Computed values

AlLaS₃ (space group Pnma, No. 62)
functional: r²SCAN+rVV10
calculated bandgap energy: 0.97 eV

GdNa₃I₃Br₃ (space group R3, No. 146)
functional: r²SCAN+rVV10
enthalpy of formation: -1.70 eV/atom

CuCo₁₄ (space group P4₂/mnm, No. 136), (100) surface plane
functional: DFT (r2SCAN)
surface energy: 2.38 J m⁻²

Rh2Si (space group I4/mcm), (211) surface
functional: DFT (r2SCAN)
surface energy: 1.94 J m⁻²